{"compound": "BaCaCuF₇", "space_group": "P2₁/c", "method": "r2SCAN shifted to the HSE06 gap", "refractive index at 589 nm in a direction 19° from the a axis": 1.61, "nb(589 nm)": 1.63, "refractive index at 21° from [001] at a wavelength of 589 nm": 1.65}
{"compound": "Cs₃Sc₂As₃", "space_group": "P2₁/m", "method": "r2SCAN+rVV10 shifted to the HSE06 gap", "refractive index at 589 nm in a direction 41° from the a axis": 2.91, "refractive index at 20° from [001] at a wavelength of 589 nm": 3.00, "nb(589 nm)": 3.34}
{"compound": "Ag₂CrF₅", "space_group": "Immm", "method": "r2SCAN+U shifted to the HSE06 gap", "index of refraction along a at a wavelength of 589 nm": 1.66, "nb(589 nm)": 1.71, "refractive index at 589 nm for light polarized along c": 1.76}
{"compound": "BiInSe", "space_group": "Pnma", "method": "r2SCAN+rVV10 shifted to the HSE06 gap", "index of refraction along a at a wavelength of 589 nm": 4.76, "nb(589 nm)": 4.36, "refractive index at 589 nm for light polarized along c": 4.03}
{"compound": "WMoTeSe₃", "space_group": "P3m1", "method": "r2SCAN+rVV10 shifted to the HSE06 gap", "refractive index at 589 nm (E ⊥ c)": 4.63, "refractive index at 589 nm for light polarized along c": 3.58}
{"compound": "Cd₃BeS₄", "space_group": "I4̄2m", "method": "r2SCAN shifted to the HSE06 gap", "refractive index at 589 nm (E ⊥ c)": 2.43, "refractive index at 589 nm for light polarized along c": 2.41}
{"compound": "NaPuVF6", "space_group": "P-31c", "method": "r2SCAN+U shifted to the HSE06 gap", "refractive index at 589 nm (E ⊥ c)": 1.63, "refractive index at 589 nm for light polarized along c": 1.66}
{"compound": "K₂AcReN₄", "space_group": "I4̄", "method": "r2SCAN shifted to the HSE06 gap", "refractive index at 589 nm (E ⊥ c)": 2.37, "refractive index at 589 nm for light polarized along c": 2.29}
{"compound": "BaCoO₃", "space_group": "C2", "method": "r2SCAN+U shifted to the HSE06 gap", "nb(589 nm)": 3.00, "refractive index at 589 nm in a direction 6° from the a axis": 3.01, "refractive index at 589 nm nearly normal to the ab plane": 3.14}
{"compound": "Ca4BiSbI2", "space_group": "P2/m", "method": "r2SCAN+rVV10 shifted to the HSE06 gap", "RI (589 nm, ⊥ bc plane)": 2.87, "nb(589 nm)": 3.21, "refractive index at 589 nm for light polarized along c": 3.26}
{"compound": "CsTiCl₃", "space_group": "C2/m", "method": "r2SCAN+U+rVV10 shifted to the HSE06 gap", "index of refraction along a at a wavelength of 589 nm": 1.78, "nb(589 nm)": 1.79, "refractive index at 589 nm for light polarized along c": 1.94}
{"compound": "SrInTaO5", "space_group": "C2/c", "method": "r2SCAN shifted to the HSE06 gap", "refractive index nearly perpendicular to (100) at a wavelength of 589 nm": 1.97, "nb(589 nm)": 1.97, "refractive index at 6° from [001] at a wavelength of 589 nm": 1.99}
{"compound": "BiCmTe3", "space_group": "R3m", "method": "r2SCAN+rVV10 shifted to the HSE06 gap", "refractive index at 589 nm (E ⊥ c)": 4.88, "refractive index at 589 nm for light polarized along c": 4.73}
{"compound": "LuZrF7", "space_group": "P21", "method": "r2SCAN shifted to the HSE06 gap", "index of refraction along a at a wavelength of 589 nm": 1.49, "nb(589 nm)": 1.49, "n(589 nm, E ⊥ ab)": 1.50}
{"compound": "Cs₂Sr(TeO₃)₂", "space_group": "R3̄m", "method": "r2SCAN shifted to the HSE06 gap", "refractive index at 589 nm (E ⊥ c)": 1.88, "refractive index at 589 nm for light polarized along c": 1.74}
{"compound": "CdZnSe₂", "space_group": "P3m1", "method": "r2SCAN+rVV10 shifted to the HSE06 gap", "refractive index at 589 nm (E ⊥ c)": 2.67, "refractive index at 589 nm for light polarized along c": 2.82}
{"compound": "La₅CoRe₃O₁₆", "space_group": "P1̄", "method": "r2SCAN+U shifted to the HSE06 gap", "real part of the refractive index at 589 nm with the electric field 51° off the b axis": 2.03, "refractive index at 589 nm in a direction 42° from the a axis": 2.93, "refractive index at 24° from [001] at a wavelength of 589 nm": 2.92}
{"compound": "C₂₆H₃₂F₂S₂", "space_group": "P1̄", "method": "r2SCAN+rVV10 shifted to the HSE06 gap", "refractive index at 45° from [001] at a wavelength of 589 nm": 1.62, "real part of the refractive index at 589 nm with the electric field 37° off the b axis": 1.89, "refractive index at 589 nm in a direction 46° from the a axis": 2.34}
{"compound": "Zn3Mn3O8", "space_group": "C2/m", "method": "r2SCAN+U shifted to the HSE06 gap", "refractive index at 26° from [001] at a wavelength of 589 nm": 2.44, "nb(589 nm)": 2.48, "refractive index at 589 nm in a direction 61° from the a axis": 2.52}
{"compound": "BaCu₂(TeO₃)₂Cl₂", "space_group": "P2₁", "method": "r2SCAN shifted to the HSE06 gap", "nb(589 nm)": 1.97, "refractive index at 21° from [001] at a wavelength of 589 nm": 1.97, "refractive index at 589 nm in a direction 29° from the a axis": 2.00}
{"compound": "UO₂(HSO₄)₂", "space_group": "P2₁/c", "method": "r2SCAN shifted to the HSE06 gap", "refractive index at 589 nm nearly normal to the ab plane": 1.60, "nb(589 nm)": 1.64, "refractive index at 589 nm in a direction 3° from the a axis": 1.66}
{"compound": "BaBiZnF7", "space_group": "P21/c", "method": "r2SCAN shifted to the HSE06 gap", "refractive index at 589 nm in a direction 21° from the a axis": 1.64, "refractive index at 25° from [001] at a wavelength of 589 nm": 1.66, "nb(589 nm)": 1.67}
{"compound": "CaBeTeO₅", "space_group": "C2/c", "method": "r2SCAN shifted to the HSE06 gap", "refractive index at 10° from [001] at a wavelength of 589 nm": 1.80, "nb(589 nm)": 1.86, "refractive index at 589 nm in a direction 35° from the a axis": 1.86}
{"compound": "Ca₃SnH₂", "space_group": "Cmcm", "method": "r2SCAN shifted to the HSE06 gap", "index of refraction along a at a wavelength of 589 nm": 3.81, "nb(589 nm)": 3.43, "refractive index at 589 nm for light polarized along c": 3.21}
{"compound": "BaCa3S4", "space_group": "P63/mmc", "method": "r2SCAN+rVV10 shifted to the HSE06 gap", "refractive index at 589 nm (E ⊥ c)": 2.22, "refractive index at 589 nm for light polarized along c": 2.26}
{"compound": "CdI2", "space_group": "P-3m1", "method": "r2SCAN+rVV10 shifted to the HSE06 gap", "refractive index at 589 nm (E ⊥ c)": 2.35, "refractive index at 589 nm for light polarized along c": 2.32, "expt.": "CdI2 (phase not stated): refractive index = 2.7 (at 600 nm)"}
{"compound": "NaNb₁₀O₁₈", "space_group": "P2₁/c", "method": "r2SCAN shifted to the HSE06 gap", "refractive index at 589 nm nearly normal to the ab plane": 3.19, "refractive index at 589 nm in a direction 9° from the a axis": 3.60, "nb(589 nm)": 3.33}
{"compound": "C₄H₆F₄O₂", "space_group": "P2₁/c", "method": "r2SCAN+rVV10 shifted to the HSE06 gap", "refractive index at 44° from [001] at a wavelength of 589 nm": 1.49, "refractive index at 589 nm in a direction 34° from the a axis": 1.51, "nb(589 nm)": 1.51}
{"compound": "BiSnBS₄", "space_group": "P2₁", "method": "r2SCAN shifted to the HSE06 gap+SOC", "refractive index at 589 nm nearly normal to the ab plane": 3.12, "refractive index at 589 nm in a direction 5° from the a axis": 3.27, "nb(589 nm)": 3.64}
{"compound": "Pa(SeO3)2F", "space_group": "C2/c", "method": "r2SCAN shifted to the HSE06 gap", "refractive index at 9° from [001] at a wavelength of 589 nm": 1.89, "nb(589 nm)": 1.91, "refractive index nearly perpendicular to (100) at a wavelength of 589 nm": 2.00}
{"compound": "C₂H₈N₁₀O₄", "space_group": "P2₁/c", "method": "r2SCAN+rVV10 shifted to the HSE06 gap", "nb(589 nm)": 1.67, "refractive index at 589 nm in a direction 21° from the a axis": 1.84, "refractive index at 15° from [001] at a wavelength of 589 nm": 1.95}
{"compound": "SrIn₂PaCl₈", "space_group": "Pmmm", "method": "r2SCAN+rVV10 shifted to the HSE06 gap", "index of refraction along a at a wavelength of 589 nm": 1.94, "nb(589 nm)": 2.02, "refractive index at 589 nm for light polarized along c": 1.95}